- Ca3In3PdSn2 (P-62m, No. 189): DFT-r2SCAN mean Bader charge (Ca) 1.37 e, mean Bader charge (Pd) -1.15 e, mean Bader charge (In) -0.10 e, mean Bader charge (Sn) -1.32 e
- AlCaMg2 (Cmcm, No. 63): DFT-r2SCAN field gradient Vzz (Ca) 1.98 ×10²¹ V/m², field gradient's asymmetry (Ca) 0.83, quadrupole coupling size (Ca) 1.95 MHz, highest NQR line (Ca) 0.387 MHz, field gradient Vzz (Mg) 0.42 ×10²¹ V/m², field gradient's asymmetry (Mg) 0.79
- In4MgRh (I4/mcm, No. 140): DFT-r2SCAN wavelength (dip in reflectance) 610 nm, reflectance (dip in reflectance) 56 %
- In3La4Ni2 (P2/m, No. 10): DFT-r2SCAN elastic constant (C46) -1.9 GPa